DFT results

## CuInSeS (space group Cc)
LDA results
bulk modulus: 75 GPa

## Nb3Te4 (space group P6_3/m), bismuth incorporated on the niobium sublattice, 1 out of 12
HSE06 results
substitution energy: 2.81 eV